| Crystal | Space group | Case | Theory | Electron affinity [eV] |
|---|---|---|---|---|
| Cl<sub>2</sub>HRb<sub>3</sub> | - | film, in (11-20) orientation,, about 9 Å thick ({110} on the underlying cubic axes), with K for the outermost Rb | HSEsol | 0.83 |
| praseodymium thallium telluride PrTlTe<sub>2</sub> | R-3m, no. 166 | (11-20)-oriented surface, 4.5 Å thick film | DFT-PBEsol | 4.38 |
| Se<sub>3</sub>Te<sub>2</sub>Zn<sub>5</sub> | R3m | (11-20)-oriented surface, 8.2 Å film | DFT-r2SCAN | 3.45 |
| CuGdO<sub>2</sub> | - | film, in (11-20) orientation,, about 7 Å thick (on the ordered crystal's own axes), with Co for the outermost Gd | HISS | 3.67 |